DFT results

With r²SCAN+D3(BJ), we obtain for orthorhombic Ca1 Mg1 O8 Ti4 (Amm2) a formation enthalpy of -3.2 eV atom⁻¹.